## CoPtCu4 in R-3m, No. 166
LDA results
net magnetic moment: 0.26 μB per atom